First-principles data

r2SCAN predicts that rhombohedral (NH4)3Ta3Cl10 in R-3m has a net spin moment of 0.00 μB/atom. r2SCAN predicts that tetragonal Fe2Ru3RhSn2 in P-4m2 has a net spin moment of 1.15 μB/atom. r2SCAN gives tetragonal InIrO in P-4m2 a net spin moment of 0.00 μB/atom. r2SCAN predicts that trigonal SnGe2 in P-3 has a net spin moment of 0.00 μB/atom. r2SCAN predicts that MnCo2Ga5 in R-3m has a net spin moment of 0.20 μB/atom. r2SCAN+U+rVV10 predicts that monoclinic BiCoMn2O6 in P2_1/m has a net spin moment of 0.00 μB/atom. r2SCAN gives monoclinic Fe3Ga5O12 in P2_1 a net spin moment of 0.00 μB/atom. r2SCAN gives hexagonal Mn2BN in P6_3/mmc a net spin moment of 0.00 μB/atom. revTPSS predicts that orthorhombic Co12Rh3Pt in Imm2 has a net spin moment of 1.48 μB/atom. r2SCAN+U predicts that orthorhombic BaNi2Cl6 in Pnma has a net spin moment of 0.00 μB/atom. PBEsol gives cubic TiTaMn2 in Fm-3m (remark: the magnetic order is undecided) a net spin moment of 0.06 μB/atom. r2SCAN+rVV10 gives In7GaP8 in F-43m a net spin moment of 0.00 μB/atom. rev-vdW-DF2 predicts that monoclinic ClF·HF in P2_1 has a net spin moment of 0.00 μB/atom. r2SCAN gives tetragonal FeGa2Sn in P4/nmm (remark: the magnetic order is undecided) a net spin moment of 0.60 μB/atom. r2SCAN gives monoclinic TiInC in P2_1/m a net spin moment of 0.00 μB/atom. r2SCAN predicts that K14(Se3)(PO4)4 in P1 has a net spin moment of 0.00 μB/atom. r2SCAN gives tetragonal Ir2Si3 in P-4c2 a net spin moment of 0.00 μB/atom. r2SCAN gives orthorhombic LaGe3N5 in Pna2_1 a net spin moment of 0.00 μB/atom. r2SCANh gives orthorhombic Li3Ag2Al5S10 in Pna2_1 a net spin moment of 0.00 μB/atom. r2SCAN+rVV10 predicts that triclinic Sn2NbSiS6 in P1 has a net spin moment of 0.00 μB/atom. r2SCAN+rVV10 gives Ti4CO2 in C2/m a net spin moment of 0.00 μB/atom. r2SCAN+U predicts that AgNiF3 in Pnma has a net spin moment of 0.00 μB/atom. r2SCAN+U predicts that monoclinic CaCoTeO5 in C2/c has a net spin moment of 0.00 μB/atom. r2SCAN+rVV10 predicts that triclinic NiAuO2(NO3) in P-1 (remark: the magnetic order is undecided) has a net spin moment of 0.06 μB/atom. r2SCAN+U predicts that NaCu3Mg2Ru2O12 in Pn-3 has a net spin moment of 0.00 μB/atom. r2SCAN predicts that monoclinic LaSmSiO5 in C2/c (remark: 4f moments left out) has a net spin moment of 0.00 μB/atom. HSE06 gives La2AgO4 in I4/mmm a net spin moment of 0.02 μB/atom. r2SCAN gives monoclinic Mg2V3S5 in C2/c a net spin moment of 0.00 μB/atom. r2SCAN gives tetragonal Ba2Ti2O5 in P4/mmm a net spin moment of 0.00 μB/atom. r2SCAN+rVV10 predicts that TiSnWO7 in P21 has a net spin moment of 0.00 μB/atom. r2SCAN+rVV10 gives Au2RuTe3 in Cm a net spin moment of 0.00 μB/atom. r2SCAN+U predicts that NiSiO4 in P-1 has a net spin moment of 0.00 μB/atom.